Calculated properties

* (100)-oriented tetragonal As2BaNiTi surface (I-4m2), 8.0-Å-thick slab: PBEsol+SOC (remark: doubtful: it includes the strain energy of another functional's geometry) surface energy 1.2 J/m2